Formula & Case & Method & Remark & Lower limit of log_10[R$_{uptake}$(Pt(111))/R$_{uptake}$(SiO$_2$)] at 250 °C & Lower limit of log_10[R$_{uptake}$(Pt(111))/R$_{uptake}$(SiO$_2$)] at 350 °C & Upper limit of log10 of the uptake rate on Pt(111) over that on SiO$_2$ at 250 °C & Upper limit of log10 of the uptake rate on Pt(111) over that on SiO$_2$ at 350 °C \\
\hline
bare Pt(111) versus amorphous SiO2 with 4.1 OH per nm² & initial uptake of HfCl4 after the inhibitor acetylacetone (enol) (100 Pa; a layer with a one-molecule gap in each cell wherever it stays), precursor at 10 Pa & transition-state theory on rev-vdW-DF2//r2SCAN+rVV10 (no better than guessing on published processes) & this method missed its lab check on sticking probabilities; first steps on ideal surfaces, not a film's selectivity; one patch of a glass that a learned potential made; the limits are for a further step that takes 1 s or no time; the slab has a lower form; this approach missed its lab check on selectivity; uptake on Pt(111) may be too high & -4.1 & -5.4 & 0.4 & 1.0 \\